First-principles data

Al3Cu3SeS5 (P31m) by PET-OMat-S (machine-learned potential) -> elastic modulus C44 28.24 GPa, VRH Poisson's ratio 0.344, longitudinal sound velocity vl (polycrystalline) 5.534 km/s, vt (polycrystal) 2.700 km/s, θD from the mean sound velocity 350.0 K
tetragonal Sc₅Ag₄Al (P4/mmm) by MACE-MPA-0 (machine-learned potential) -> elastic modulus C44 52.52 GPa, VRH Poisson's ratio 0.283, longitudinal sound velocity vl (polycrystalline) 4.573 km/s, vt (polycrystal) 2.515 km/s, θD from the mean sound velocity 306.4 K